yttrium cobalt aluminum boride (Y2Co6Al3B) in P-6m2, hexagonal; DFT-PBEsol; unit-cell parameter a: 5.165 Å; c lattice constant: 6.959 Å; density ρ: 6.435 g/cm³; nearest-neighbor distance averaged over all atoms: 2.322 Å; shortest B–X distance (X in the first shell): 2.120 Å; maximum distance from B to its first-shell neighbors: 2.120 Å
Al2In3Sb3As2 in Cm, monoclinic; DFT-HSE06; unit-cell parameter a: 14.56 Å; unit-cell parameter b: 4.385 Å; c lattice constant: 10.69 Å; density ρ: 5.103 g/cm³; nearest-neighbor distance averaged over all atoms: 2.588 Å; angle β between the conventional lattice vectors a and c: 119.4 °
indium aluminum telluride (InAlTe2) in R-3m, rhombohedral; DFT-r2SCAN; unit-cell parameter a: 4.141 Å; density ρ: 5.730 g/cm³; nearest-neighbor distance averaged over all atoms: 2.968 Å
ZrBiLaSrO6 in R3, rhombohedral; DFT-HSE06; unit-cell parameter a: 6.048 Å; c lattice constant: 15.14 Å; density ρ: 6.467 g/cm³; nearest-neighbor distance averaged over all atoms: 2.178 Å